Calculated properties

DFT-PBEsol gives the (10-10) surface of Cd6Te5Se (space group P31m) (6.9 Å thin film) (remark: doubtful: it includes the strain energy of another functional's geometry) a surface formation energy of 0.26 J m-2.